{"compound": "tetragonal Bi3S3O2", "space_group": "I4/mmm, no. 139", "system": "at 1 GPa", "method": "HSE06+D3", "theoretical energy gap [eV]": 0.74}
{"compound": "monoclinic Sn3TaSe8", "space_group": "P2/m, no. 10", "method": "rev-vdW-DF2", "mean distance between the tantalum site and the 6 closest atoms [Å]": 2.616}